GGA-PBE predicts that hexagonal Cd3B2Sn3C2 (P-6m2) has a formation energy per atom of 0.92 eV per atom. GGA-PBEsol gives tetragonal La2RuAlO6 (lanthanum ruthenium aluminum oxide) (P4/mmm) a formation energy per atom of -2.76 eV per atom. GGA-PBE predicts that orthorhombic Pt-Ga compound Pt5Ga3 (Cmmm) has a formation energy per atom of -0.55 eV per atom. optB88-vdW gives W2VN3 (P-6) (remark: doubtful: it includes the strain energy of another functional's geometry) a formation energy per atom of -0.79 eV per atom. TPSS gives tetragonal SrCaSn2O6 (strontium calcium tin oxide) (P4/mmm) (remark: doubtful: it includes the strain energy of another functional's geometry) a formation energy per atom of -2.21 eV per atom. LDA gives trigonal In2AlP3 (indium aluminum phosphide) (P3m1) a formation energy per atom of -0.33 eV per atom. r²SCAN predicts that cubic Hg3Sb2 (mercury antimonide) (Pn-3m) has a formation energy per atom of 0.25 eV per atom. SevenNet-0 (machine-learned potential) predicts that SnSiO4 (P-421m) has a formation energy per atom of -2.05 eV per atom. revPBE predicts that trigonal CuZnO2 (copper zinc oxide) (P3m1) has a formation energy per atom of -0.85 eV per atom. r²SCAN+rVV10 gives TiMoC (P3m1) (remark: doubtful: it includes the strain energy of another functional's geometry) a formation energy per atom of -0.55 eV per atom. GGA-PBE gives Tm3Ni6Si2 (Im-3m) a formation energy per atom of -0.69 eV per atom. r²SCAN predicts that In2GaAlAs4 (P3m1) (remark: doubtful: it includes the strain energy of another functional's geometry) has a formation energy per atom of -0.42 eV per atom. r²SCAN predicts that monoclinic Hf2Si2SO7 (Cm) has a formation energy per atom of -3.08 eV per atom. GGA-PBE predicts that TiSi5N8 (R-3m) (remark: doubtful) has a formation energy per atom of -0.85 eV per atom. GGA-PBEsol predicts that InAlO3 (C2/m) has a formation energy per atom of -2.23 eV per atom. SevenNet-l3i5 (machine-learned potential) gives orthorhombic Ti2PtNiSi2 (titanium platinum nickel silicide) (Pmn2_1) a formation energy per atom of -0.94 eV per atom.